When AuPt5Y4Ca2 [No. 139] is calculated with optB88-vdW (remark: doubtful: it includes the strain energy of another functional's geometry), the enthalpy of mixing ΔH_mix from the P4/mmm end members CaY2Au3 and CaY2Pt3 is 7.947 meV/atom.